A (110) slab of ScTe [No. 129] (film 8.4 angstroms in thickness) was studied in HSE, where its density of electronic states g(E) within roughly 0.2 eV on either side of the Fermi level equals 0.283 states/eV per atom.
Ga8Sn [I4/mmm] was studied in OFR2, where its density of electronic states g(E) within roughly 0.2 eV on either side of the Fermi level equals 0.382 states/eV per atom.
Within DFT-LDA, a (100) slab of Sc5GeTe5 [No. 12] (film 18.1 angstroms in thickness) is found to have a density of electronic states g(E) within roughly 0.2 eV on either side of the Fermi level of 0.427 states/eV per atom.
A (10-10) slab of Mg4Rh2Ag3 [No. 164] (film 15.4 angstroms in thickness) was studied in mBEEF, where its density of electronic states g(E) within roughly 0.2 eV on either side of the Fermi level equals 0.360 states/eV per atom.
Within r2SCAN+SOC, a (11-20) slab of La3Te2S [No. 164] (film 8.6 angstroms in thickness) is found to have a density of electronic states g(E) within roughly 0.2 eV on either side of the Fermi level of 0.668 states/eV per atom.
A slab cut parallel to the (100) plane of Pd8CuIn2 (approximately 13 Å thick, indexed in the ordered unit cell, with Sn on the outermost In sites) was studied in GGA-PBEsol (remark: doubtful), where its density of electronic states g(E) within roughly 0.2 eV on either side of the Fermi level equals 0.582 states/eV per atom.
MgTbNi [No. 63] was studied in r²SCAN, where its density of electronic states g(E) within roughly 0.2 eV on either side of the Fermi level equals 0.663 states/eV per atom, its spin polarization P close to the Fermi level equals -7.15 % and its largest local spin magnetic moment μ_spin equals 5.932 μB.
Within GGA-PBEsol, the (110) surface of Sc2NiIn2Sn4 [Cmmm] (12.4 Å film) is found to have a density of electronic states g(E) within roughly 0.2 eV on either side of the Fermi level of 0.535 states/eV per atom.
TiRh2Al [No. 139] was studied in GGA-PBEsol, where its density of electronic states g(E) within roughly 0.2 eV on either side of the Fermi level equals 0.349 states/eV per atom, its ⟨vF⟩ equals 5.149 10⁵ m/s, its VRH shear modulus G equals 98.13 GPa, its Young's modulus (Voigt–Reuss–Hill average) equals 255.7 GPa, its elastic constant C11 equals 315.9 GPa and its elastic constant C12 equals 160.2 GPa.
A (101) slab of Ti4NbGa3 [No. 140] (film 9.0 angstroms in thickness) was studied in HSE, where its density of electronic states g(E) within roughly 0.2 eV on either side of the Fermi level equals 0.484 states/eV per atom, its spin polarization P close to the Fermi level equals -1.53 % and its largest local spin magnetic moment μ_spin equals 1.350 μB.
Within MVS, a slab cut parallel to the (001) plane of Sr3AgIn (film thickness ca. 11 Å, Miller indices {110} referred to the underlying tetragonal lattice) (remark: doubtful) is found to have a density of electronic states g(E) within roughly 0.2 eV on either side of the Fermi level of 0.748 states/eV per atom.
A (110) slab of Sc2PtPd [No. 225] (film 9.2 angstroms in thickness) was studied in GGA-PBEsol (remark: doubtful), where its density of electronic states g(E) within roughly 0.2 eV on either side of the Fermi level equals 0.595 states/eV per atom.